Calculations on a neutral vacancy on the vanadium sublattice (v_{V}) (8-fold site) in V₅P₃ in No. 193 (P-rich limit, 32-atom supercell) with PBEsol yield a formation energy E_f of -0.15 eV. With HSE06, we obtain for LiHg₂InS₄ in No. 31 a calculated band gap E_g of 1.84 eV. With AM05, we obtain for a substitutional Ag impurity at the Pt site (Ag_{Pt}) in SrCa₃Pt in No. 221 (25% Ag doping) an average DOS within approximately ±0.4 eV of the Fermi level of 0.730 states/eV per atom. Calculations on a (100)-oriented surface of CaZnGa₃ in No. 119 (8.3 Å thin film) with PBEsol yield an average DOS within approximately ±0.2 eV of the Fermi level of 0.400 states/eV per atom.